- Mo4Ti3 (I4/mmm, No. 139): PBEsol mean density of states in a window of roughly ±0.2 eV centred on E_F 1.068 states/eV per atom, polycrystalline shear modulus in the Voigt-Reuss-Hill approximation 78.75 GPa, E_VRH 207.0 GPa, elastic stiffness constant C11 355.9 GPa, elastic stiffness constant C12 115.5 GPa, elastic stiffness constant C13 118.6 GPa
- GaIn2N3 (Immm, No. 71): r²SCAN volumetric mass density 8.115 g/cm3, average nearest-neighbour interatomic distance 2.208 Å, length of lattice vector a 3.185 Å, cell length b 4.563 Å, unit-cell edge length c 9.615 Å, mean bond length between the N site and its 6 nearest neighbours 2.268 Å
- AlCuFe2C (P4/mmm, No. 123): HSE06 mean density of states in a window of roughly ±0.2 eV centred on E_F 0.302 states/eV per atom, near-E_F spin polarization -40.03 %, maximum site-projected spin moment 2.620 μ_B
- NbHfS4 (P2/m, No. 10): PBEsol+DMFT maximum dynamically screened moment of a d shell in the paramagnetic state 0.207 μ_B, maximum equal-time d-shell moment 1.674 μ_B, quasi-particle mass in units of the bare band mass 1.122
- WPd7 (I4/mmm): EAM (force field) mean atomic volume 15.2 Å³ per atom
- Zr2S (P63/mmc, No. 194), external pressure of 5 GPa: GFN1-xTB (tight binding) calculated E_g 0.00 eV
- Pb2La4O (I4/mmm, No. 139), under uniaxial strain of -3.6% in the [100] direction, other dimensions fixed: r²SCAN average nearest-neighbour interatomic distance 2.865 Å, shortest La–neighbor distance in the first coordination shell 2.344 Å, longest center-to-vertex distance in the La coordination polyhedron 4.001 Å
- Co5Pd3 (R3m), at 5 GPa: r²SCAN mean atomic volume 12.3 Å³ per atom
- ordered Rb0.5Na0.5CuH2 (F-43m, No. 216): PET-OMat-S (machine-learned potential) longitudinal acoustic velocity (polycrystalline average) 3.773 km/s, isotropic aggregate V_S 1.728 km/s, Debye temperature Θ_D from the average sound velocity 242.0 K
- In3AgAu3Pd2 (P-62m, No. 189), external pressure of 5 GPa: PET-OMat-S (machine-learned potential) mean atomic volume 17.9 Å³ per atom
- Sn3PdAgAu7 (Imm2, No. 44): HISS calculated E_g 0.00 eV
- AuS (gold monosulfide) (P21/c, No. 14): RPA@r2SCAN formation enthalpy -0.05 eV/atom
- ScAlGe2O7 (C2, No. 5): MACE-MPA-0+D3(BJ) (machine-learned potential) mean atomic volume 11.5 Å³ per atom
- PbSnLa4O10 (P2/m, No. 10), +1.5% uniaxial strain parallel to [010]: r²SCAN calculated E_g 1.61 eV
- Zn3SeTe2 (Cc, No. 9): PET-MAD-S 1.6 (machine-learned potential) formation enthalpy -0.68 eV/atom
- MgZn3Hg2S2Se4 (Cm): PBEsol+D3(BJ) effective mass of electrons 0.07 m_e